We ran HSE06 at r2SCAN's lattice on N_O in ferroelectric orthorhombic HfO2 (q = +3, 3-coordinate O site, point group C1) and found that its average N–O bond length over 2 bonds to the defect N is 1.430 Å.